{"formula": "V_Si near the interface of HfO2/SiO2 on Si0.75Ge0.25(001) strained to Si", "case": "Si0.75Ge0.25 side of interface 4 (lower (001) face, against SiO2), 4.5 Å deep, coordinated by 1 Ge + 3 Si", "xc": "HISS", "remark": "one site in one model; one charge is only metastable; includes a wider rearrangement of the stack; not converged with the cell's size; the same calculation in HSE06 missed its lab check", "+2/+1 CTL relative to the Si0.75Ge0.25 VBM [eV]": -0.30}
{"formula": "Si vacancy near the SiO2/Si0.75Ge0.25(110) interface (Si0.75Ge0.25 strained to Si)", "case": "8.7 Å into Si0.75Ge0.25 from interface 1, local environment 3 Ge + 1 Si", "xc": "r²SCAN", "remark": "one site in one model; one charge is only metastable; not converged with the cell's size; the same calculation in HSE06 missed its lab check", "+2/+1 CTL relative to the Si0.75Ge0.25 VBM [eV]": -0.44, "+1/0 CTL relative to the Si0.75Ge0.25 VBM [eV]": -0.28}